Computed values

At the HSE06-D3//r²SCAN+rVV10 level, NH2 on amorphous HfO2 with 6.7 OH/nm² (coverage 0.84 per nm², intact) (remark: not checked against measurements; one small patch, and a learned potential made the glass; at best metastable, as a reacted form is lower in r2SCAN+rVV10) shows an adsorption energy (negative if bound) of -0.87 eV. According to r²SCAN-D4/SMD//B3LYP-D4, the aqueous oxidation of the Si-Si bond of SiH-Si at a corner of a ten-atom cage cut from silicon and capped with H, as on a (111) face (a cluster model of silicon) by H2O2 (3 further explicit waters, etchant at 1 mol/L, one-step oxidation) (remark: this method missed its lab check) has a Gibbs energy barrier at 25 °C (largest rise from the reactants or any minimum reached first) of 95.1 kJ/mol and a log10 of the Eyring rate per bond in s⁻¹ (25 °C, 1 mol/L of etchant) of -3.9. At the rev-vdW-DF2 level, an adsorbed 1,5-COD layer on Rh(111) (1.01 nm² cell, cod: 1,5-cyclooctadiene) shows a work function (1.0 per nm²) of 4.00 eV, a mean Bader charge per adsorbate (1.0 per nm²) of -0.07 e, a work function (2.0 per nm²) of 3.94 eV, a mean Bader charge per adsorbate (2.0 per nm²) of -0.15 e, a work function (3.0 per nm²) of 3.94 eV and a mean Bader charge per adsorbate (3.0 per nm²) of -0.19 e. According to transition-state theory on r²SCAN-D4//PBE0-D3(BJ), the gas-phase reaction Cu(OMe) → CuH + HCHO (remark: not checked against measurements) has a log10 of the high-pressure rate constant in s⁻¹ (200 °C) of 1.2, a log10 of the high-pressure rate constant in s⁻¹ (300 °C) of 3.3 and a log10 of the high-pressure rate constant in s⁻¹ (400 °C) of 4.7. According to a collision-limit estimate on ωB97M-V//PBE0-D3(BJ), the gas-phase reaction [In(NHMe)3]2 → 2 In(NHMe)3 (remark: not checked against measurements) has a log10 of an upper bound on the high-pressure rate constant in s⁻¹ (200 °C) of -1.7, a log10 of an upper bound on the high-pressure rate constant in s⁻¹ (300 °C) of 2.1 and a log10 of an upper bound on the high-pressure rate constant in s⁻¹ (400 °C) of 4.8. According to r²SCAN, In_i in amorphous Si4O5N2 (Fermi level at mid-gap) (remark: not checked against measurements; a learned potential made the glass) has a most stable charge state of 1 e. According to B2GP-PLYP-D3(BJ)//ωB97X-D3(BJ), the gas-phase ion-pair formation e⁻ + SiMe2(SiH3) → SiMe(SiH3)⁺ + CH3⁻ + e⁻ (remark: not checked against measurements) has a thermochemical threshold energy at 0 K of 10.45 eV. According to rev-vdW-DF2//r²SCAN+rVV10, the reaction EtI → C2H5* + I* (EtI = iodoethane) on bare (110) face of tungsten (1.13 nm² cell) (remark: not checked against measurements) has a reaction energy (from the separated reactants to the adsorbed products) of -3.28 eV. According to optB88-vdW//r²SCAN+rVV10, the reaction [C5H7O2]* + Mo(NtBu)2(NMe2)2 → NMe2* + [C5H7O2]Mo(NtBu)2(NMe2)* (Mo(NtBu)2(NMe2)2 = bis(tert-butylimido)bis(dimethylamido)molybdenum) at a full inhibitor layer of acetylacetone (enol) (bound by Hacac → C5H7O2* + ½ H2; 3.4 per nm²), less one molecule per cell, on bare TiN(100) (1.78 nm² cell) (remark: not checked against measurements; other bonds change too) has a reaction energy (from the separated reactants to the adsorbed products) of 0.20 eV. At the r²SCAN+rVV10 level, the band of the Mo-Cl stretch of Cl bonded to Mo (mixed with the motion of the slab's own bonds; one mode per cell) at the reacting site after the step MoO2Cl2 → MoO2Cl* + Cl* on p(2×2) asymmetric-dimer phase of bare Si(100) (1.2 nm² cell) (remark: not checked against measurements; this method's intensities are noisy on Si and Ge, and weak ones by twofold or more; the product may have lower forms; less sure, as it couples to atoms that were held) shows an infrared intensity (per cell, field normal to the surface) of 0.7 km/mol. At the RPBE//r²SCAN+rVV10 level, the reaction BCl3(g) + H* → BCl2* + HCl(g) (exchange with a surface group; the two bonds swap partners) at a surface Ge atom next to Si on H-covered Si(001)-2×1 (2.36 nm² cell) (remark: not checked against measurements) shows an adsorption energy before reaction (negative if bound) of 0.21 eV, a reaction energy (from the separated reactants to the separated products) of 0.78 eV, a reaction energy (from the separated reactants to the adsorbed products, before desorption) of 0.93 eV and a desorption energy of the gaseous product of -0.16 eV. According to DD-PBE0 on HSE06 geometries, a C-on-Si antisite defect paired with a Si vacancy defect in 4H-CSi (P63mc) (4H polytype, charge -1, spin 3/2, on the hexagonal site of Si and the quasi-cubic site of Si, about Cs symmetry, nucleus: C with 1 C at 1.69 Å and 3 Si at 1.93 to 1.94 Å, 2.73 Å from the atom with the most spin) has an isotropic ¹³C hyperfine coupling a of 12.4 MHz, an axial ¹³C hyperfine coupling b (A∥ = a + 2b) of -0.83 MHz and a net spin on the atom (in its Voronoi cell) of 0.068 electrons. At the r²SCAN on HSE06 geometries level, a Zn substitutional on Si in α-quartz O2Si (charge -1, spin 1/2, about C2 symmetry, nucleus: O with 1 Si at 1.59 Å and 1 Zn at 1.86 Å, with the most spin, mean of 4 alike) (remark: in a test radical the isotropic part was over 25% off the all-electron value) shows an isotropic ¹⁷O hyperfine coupling a of -21.8 MHz and an axial ¹⁷O hyperfine coupling b (A∥ = a + 2b) of -29.9 MHz. According to r²SCAN, a Zn atom (bonded to 4 O; 2.58 Å from the defect) at an O vacancy holding two H (charge +2; as one H on metal and a hydroxyl; the missing O was bonded to 2 In, 1 Ga and 1 Zn; nearest metals Zn at 2.0 Å, Ga at 2.1 Å, In at 2.5 Å, In at 2.9 Å and Ga at 3.2 Å) in amorphous 1:2:1 indium-gallium-zinc oxide (remark: such values missed their lab check; a learned potential made the glass) has a quadrupole coupling C_Q of ⁶⁷Zn of -22.0 MHz and a field-gradient asymmetry η of 0.53. According to HSE06, N at an interstitial site in bixbyite In2O3 (charge +1, spin 1, about C1 symmetry, nucleus: In with 5 O at 2.07 to 2.22 Å and 1 N at 2.42 Å, 2.42 Å from the atom with the most spin) (remark: the isotropic part lacks core polarization) has an isotropic ¹¹⁵In hyperfine coupling a of 17.4 MHz and an axial ¹¹⁵In hyperfine coupling b (A∥ = a + 2b) of 7.87 MHz. As measured, AlSb (zinc-blende, F-43m) has a defect level below the conduction band of 146.5 meV (single crystal, for S, 10 K, donor, substitutional on Sb site; optical transition plus effective-mass 2P± binding energy, infrared absorption). According to r²SCAN+rVV10 with HSE06 band edges, a S substitutional on Sb in cubic AlSb (remark: spin-orbit coupling matters here, and is left out; this method missed its lab check) has a transition level above valence band (+1/0) of 1.50 eV and a transition level below conduction band (+1/0) of 0.26 eV. At the optB88-vdW//r²SCAN+rVV10 level, the reaction O-H* + Ru(EtCp)2 → O-Ru(EtCp)* + EtCpH (Ru(EtCp)2 = bis(ethylcyclopentadienyl)ruthenium) at a full inhibitor layer of butylphosphonic acid (bound by BuPO3H2 + OH* → PC4H10O3* + H2O; 5.4 per nm²) on OH-terminated amorphous Al2O3 (7.2 OH nm⁻²) (1.11 nm² cell) (remark: not checked against measurements; from a constrained structure, not a true saddle; one patch of a glass that a learned potential made; the reference layer relaxed to a lower form; the slab has a lower form) shows a transition-state energy (relative to the separated reactants) of 11.61 eV, an activation barrier (from the adsorbed state) of 12.60 eV and a shift of the transition-state energy by the inhibitor (inhibited less uninhibited surface, each at its best site) of 11.08 eV. According to rev-vdW-DF2//r²SCAN+rVV10, the reaction O-H* + Ru(dmbd)(CO)3 → O-Ru(CO)3(dmbd·H)* (Ru(dmbd)(CO)3 = tricarbonyl(2,3-dimethylbutadiene)ruthenium) on wurtzite-structure (B4) CoO(0001) with 5.7 bridging OH per nm², standing in for the native oxide of cobalt (1.40 nm² cell) (remark: not checked against measurements; this method nearly closes the oxide's gap) has a reaction energy (from the separated reactants to the adsorbed products, with the surface annealed) of -0.46 eV. At the r²SCAN level, an O vacancy near the interface of amorphous SiO2 on amorphous InGaZnO4 (1.3 Å into the amorphous SiO2 from interface 2, total charge +1, reaction: among the atoms of Si-H-Si, a step that breaks In-O, Zn-O, Zn-O, O-Si and Si-H and forms In-O, Zn-O, Si-Si and O-H) (remark: one path at one site in one model; a more direct path may be much lower; the products have a lower arrangement; not checked against measurements) shows a reverse barrier of 1.64 eV. At the B2GP-PLYP-D3(BJ)//ωB97X-D3(BJ) level, the gas-phase electron-impact dissociative ionization PtO2 + e⁻ → O⁺ + PtO + 2e⁻ (remark: not checked against measurements) shows a thermochemical threshold energy at 0 K of 19.02 eV. At the r²SCAN with spin–orbit coupling level, hexagonal Laves phase LuOs2 (r2SCAN structure) shows a mean Fermi velocity of 2.84 ×10⁵ m/s. According to HSE06 on r²SCAN geometries, a Ga atom (bonded to 4 O; 3.55 Å from the defect) at an O vacancy holding one H (charge +1; as H on metal; the missing O was bonded to 2 In, 1 Ga and 1 Zn; nearest metals In at 2.0 Å, Zn at 2.1 Å, Ga at 2.2 Å, In at 2.8 Å and Zn at 3.2 Å) in InGaZnO4 in the amorphous phase (remark: such values missed their lab check; a learned potential made the glass; the sign means little, as η is near 1) has a quadrupole coupling C_Q of ⁷¹Ga of 25.8 MHz. According to r²SCAN, an interstitial H2O (molecular or as 2 OH) in a-In-Ga-Zn-O with In:Ga:Zn = 1:3:6 (at a site beside a void where it rests at charge 0 as two hydroxyls, with O bonded to Zn at 2.01 Å, Zn at 2.22 Å, In at 2.28 Å, and O bonded to Ga at 2.06 Å, In at 2.17 Å, In at 2.20 Å) (remark: a learned potential made the glass; not checked against measurements, and a related check on crystals missed; one site in one model) has an energy as two hydroxyls less that as the whole molecule of -0.53 eV. According to HSE06 on r²SCAN+rVV10 geometries, a vacuum-separated Hf0.5Zr0.5O2 (011) slab containing 8 cation planes and constructed from the non-centrosymmetric orthorhombic structure (space group Pca2_1) (polar axis c, Hf and Zr in alternate planes, with 1 × (F⁻ added on the positive face and H⁺ added on the negative face) per 37 Å² cell) (remark: this method missed its lab check; sensitive to the arrangement of H; the k-mesh can miss a band edge) has an ionisation energy (from the bulk band edge, polarization's positive face) of 9.46 eV and an ionisation energy (from the bulk band edge, polarization's negative face) of 6.79 eV. According to scalar-relativistic ωB97M-V, the isolated neutral Cl–Re diatomic system (lowest electronic state found, relative to the separate atoms) (remark: not checked against measurements; lacks spin-orbit coupling, which matters here) has an interaction energy (1 Å apart) of 132.7 eV, an interaction energy (1.1 Å apart) of 83.92 eV, an interaction energy (1.2 Å apart) of 52.89 eV, an interaction energy (1.3 Å apart) of 33.27 eV, an interaction energy (1.4 Å apart) of 20.59 eV and an interaction energy (1.5 Å apart) of 11.90 eV. At the CCSD(T)//ωB97X-D3(BJ) level, gaseous Y(NH2) (name: amidoyttrium) (remark: not checked against measurements) shows a vertical ionization energy of 6.18 eV and an adiabatic ionization energy of 6.16 eV. According to LDA, the intermediate structure of parallel bilayer MoSe2 halfway between the AbA BcB and AbA CaC configurations (sites lettered from the bottom, anions in capitals, doped by two symmetric gates, carriers at 300 K, atoms held fixed) (remark: not checked against measurements) has an electronic free energy relative to AbA BcB stacking with 3×10¹³ holes per cm² of 22.64 meV per unit cell, an electronic free energy relative to AbA BcB stacking with 1×10¹³ holes per cm² of 21.26 meV per unit cell, an electronic free energy relative to AbA BcB stacking with 0.3×10¹³ holes per cm² of 20.69 meV per unit cell, an electronic free energy relative to AbA BcB stacking with no carriers of 20.43 meV per unit cell, an electronic free energy relative to AbA BcB stacking with 0.3×10¹³ electrons per cm² of 20.45 meV per unit cell and an electronic free energy relative to AbA BcB stacking with 1×10¹³ electrons per cm² of 20.46 meV per unit cell. According to PBEsol ΔSCF on r²SCAN+rVV10 geometries, a surface Al atom (bonded to 6 Ni and 4 Al, and to O of the adsorbate; 0.1 Å above the adsorbate-free surface's top heavy atom; one of 2 alike) beside reacted CO2 (split into O (on Al and Ni) and CO (on Ni)) on clean NiAl(110) (coverage 1.08 per nm²) (remark: its lab check passed, but had no case like this; other products may be lower) has a core-level Al 2p3/2 binding-energy shift (relative to the substrate's own line) of 0.40 eV. According to r²SCAN+rVV10, intact In–O bond near the amorphous Al2O3/amorphous InGaZnO4 interface (3.3 Å into the amorphous InGaZnO4 from interface 2, total charge 0, reaction: In-O + H2 → In-H + H-O) (remark: one path at one site in one model; may include a change elsewhere in the stack; the products have a lower arrangement; not checked against measurements) has a reverse barrier of 0.19 eV and a reaction energy (final less initial state) of 0.81 eV. According to r²SCAN+rVV10, a full inhibitor layer of hexanethiol (bound by HexSH → C6H13S* + ½ H2) on bare (111) face of copper (1.48 nm² cell, 6.1 molecules per nm²) (remark: this method missed its lab check on layers' densities and losses) has a mean reaction energy per molecule of -1.75 eV and a reaction energy of putting back the most weakly held molecule of -2.15 eV. At the ωB97M-V//ωB97X-D3(BJ) level, gaseous Ta(O)H(OiPr)2 (name: hydridodiisopropoxooxotantalum) (remark: not checked against measurements; the ion is at best metastable; a dipole-bound anion wouldn't show in this basis) shows an adiabatic electron affinity of -0.03 eV. At the r²SCAN-D4//ωB97X-D3(BJ) level, gaseous Pt(acac)2 (name: bis(acetylacetonato)platinum) (remark: not checked against measurements) shows a vertical ionization energy of 7.10 eV, an adiabatic ionization energy of 6.93 eV, an adiabatic electron affinity of 0.36 eV and an anion vertical detachment energy of 0.51 eV.